First-principles data

Ni (Fm-3m, #225), atomic sulfur adsorbed on the (111) surface, S adsorbed at the close-packed B step (triangular microfacet), coordinated to 1 Ni at its base, 2 at its upper edge and 2 in the terrace, one adsorbate every 7.3 Å along the step, unreconstructed stepped (332) with 11.3 Å wide terraces; PBEsol; S magnetic moment: 0.0 μ_B
TiSi2O6 in non-crystalline form, one H2 molecule, closest guest–host pair H···O at 2.26 Å, in one cell's bottleneck, bounded by a ring of 2 Ti, 4 Si and 6 O and centred 1.94 Å from the nearest atom of the glass without the guest; PBE0-D3(BJ) on r2SCAN+rVV10 geometries (remark: not checked against measurements; a learned potential made the glass); activation energy of permeability (peak of the lowest-barrier path across the glass, gas-phase reference): 0.30 eV
Si2N2O (Cmc21), Zn on Si's site, charge +1, spin 3/2, about C1 symmetry, nucleus: Si with 1 O at 1.61 Å and 3 N at 1.70 to 1.75 Å, 3.36 Å from the atom with the most spin, mean of 3 alike; r2SCAN on HSE06 geometries (remark: not fully relaxed); spin density integrated over the atom's Voronoi cell: -0.003 electrons
Ru (P63/mmc), O trapped at a vacancy, O next to 3 Ru; RPBE on rescaled r2SCAN geometries (remark: not checked against measurements); binding energy E_b between the vacancy and the O interstitial (zero-point vibrations omitted, positive if binding is favourable): 2.50 eV; E_b(O–vacancy) for interstitial O (positive = bound, incl. r²SCAN ZPE): 2.53 eV
a-InGaZnO (In:Ga:Zn = 2:2:1), O atom (bonded to 1 In, 1 Ga and 1 Zn; 3.01 Å from the defect) at interstitial H (charge -1; as H on metal; nearest metals Ga at 1.6 Å, In at 2.7 Å, Zn at 2.8 Å, In at 3.1 Å and Ga at 3.5 Å); r2SCAN (remark: not checked against measurements; a learned potential made the glass; usually not the lowest form at this charge; includes a lasting rearrangement of the glass; without the cell's charged background, about 0.2 eV higher per unit of positive charge; with the core hole its sign may differ); initial-state ΔBE(O 1s) vs. the O mean in the defect-free film: -0.62 eV; initial-state oxygen 1s core-electron binding energy minus that of the same atom without the defect: 0.08 eV
ZrO2 (Pca21, #29), Cu interstitial; G0W0@r2SCAN + r2SCAN relaxation energies (remark: a lower state may be missing; less sure for a partly filled d or f shell; the carriers may be the host's own; the host's gap may be too narrow; not converged with the cell's size; not checked against measurements); (2+/3+) triple donor level above the valence band: 0.63 eV; (+/2+) double donor level above the valence band: 2.10 eV; (−/+) transition level above the valence band: 4.57 eV
CH2CCH2 adsorbate on the mixed molybdenum/nitrogen termination of beta-Mo2N(001); optB88-vdW//rev-vdW-DF2 (remark: the same calculation in rev-vdW-DF2 missed its lab check on binding energies); G_ads (harmonic), 10 Pa, 200 °C: -1.55 eV; G_ads (harmonic), 10 Pa, 300 °C: -1.27 eV; G_ads (harmonic), 10 Pa, 400 °C: -1.00 eV
cyclo-CCCH2CHCHCCHCH adsorbed on Rh(111); RPBE//rev-vdW-DF2 (remark: the same calculation in rev-vdW-DF2 missed its lab check); formation energy ΔE_f with respect to gaseous CH4 and H2: 10.87 eV
dissociative ionization of gaseous P(CF3)2 by electron impact to give P(CF3) + CF3⁺ + 2 e⁻; B2GP-PLYP-D3(BJ)//ωB97X-D3(BJ) (remark: not checked against measurements); thermodynamic threshold (T = 0 K): 11.73 eV
beta-Si3N4 (P63/m), Si on N's site, charge 0, spin 1/2, on the N site with 3 Si at a mean 1.73 Å, about C3h symmetry, nucleus: N with 3 Si at 1.76 Å, 2.83 Å from the atom with the most spin, mean of 2 alike; HSE06 (remark: this charge is never the stable one); isotropic hyperfine parameter A_iso of ¹⁴N: 22.1 MHz; axial part b of the ¹⁴N hyperfine interaction (A∥ = a_iso + 2b): 4.54 MHz; ¹⁴N nuclear quadrupole coupling constant: -2.22 MHz; asymmetry parameter of the electric-field-gradient (EFG) tensor: 0.00; spin density integrated over the atom's Voronoi cell: 0.097 electrons; N_s↑ − N_s↓ in the atom's PAW sphere: 0.008 electrons
SiC (P63mc), 4H polytype, in shear on (10-10) along [0001], other stresses relaxed; r2SCAN; volumetric strain at a shear strain of 1.4%: 0.0 %; volumetric strain at a shear strain of 3.5%: 0.0 %; volumetric strain at a shear strain of 7%: 0.0 %; volumetric strain at a shear strain of 10.5%: -0.1 %; volumetric strain at a shear strain of 14%: -0.1 %; volumetric strain at a shear strain of 17.5%: -0.2 %
COS adsorbate on a fluorinated m-HfO2(-111) slab, 18.3 F atoms/nm², molecular adsorption, coverage 0.76 nm⁻²; HSE06-D3//r2SCAN+rVV10 (remark: not checked against measurements; the surface is metastable, as it has a lower form; a bond of the surface opens); adsorption energy (negative if bound): -0.45 eV
initially bare diamond(100), with symmetric dimers (2×1), after adsorbing 7.9 H per nm², 1.01 nm² cell; r2SCAN+rVV10 (remark: from a provisional projection; r2SCAN+rVV10's magnetism here may be an artefact); average ICOHP of the H-C bonds for added H coordinated to 1 C: -8.31 eV; ICOBI-derived mean bond order of H–C bonds formed by added H having 1 C in the first coordination shell: 0.91
reaction NiCp(NO)* → Ni(cyclo[CCHCHCHCH])(NO)* + H* on Ni-terminated δ-Ni2Si(100) (axes b < a < c); rev-vdW-DF2 (remark: this method missed its lab check); activation barrier relative to the adsorbed reactant: 1.07 eV; energy of the activated complex relative to the reactant in the gas phase: -1.87 eV
amorphous In-Ga-Zn oxide (In:Ga:Zn = 2:1:1), nearest metal to an H on metal at an O vacancy holding two H (charge 0); r2SCAN (remark: such values missed their lab check, which had only other elements; a learned potential made the glass; some sites include a lasting rearrangement of the glass); mean absolute ¹¹⁵In NQCC (C_Q) for 5 sites occupied by In: 239 MHz; ¹¹⁵In quadrupole coupling e²qQ/h (C_Q), smallest magnitude among 5 sites occupied by In: 114 MHz; largest ¹¹⁵In NMR quadrupolar coupling magnitude C_Q among 5 sites where the atom in question is indium: 334 MHz; 1σ width of the distribution of indium-115 quadrupolar coupling (C_Q) magnitudes over 5 In sites: 90 MHz
indium gallium oxide (amorphous, 3 In per 1 Ga), O atom (neighbours Ga at 1.84 Å (which has 3 O), Ga at 1.91 Å (4 O), In at 2.27 Å (6 O); 2.16 Å from the defect) at an O vacancy (charge +1; the missing O was bonded to 1 In and 2 Ga; nearest metals Ga at 1.7 Å, Ga at 2.2 Å, In at 2.2 Å, In at 3.2 Å and Ga at 3.2 Å); LAK on r2SCAN geometries (remark: a learned potential made the glass; this form is never the stable one in HSE06); N_s↑ − N_s↓ in the atom's PAW sphere: 0.006 electrons; p-electron spin moment of the atom within its PAW sphere: 0.068 electrons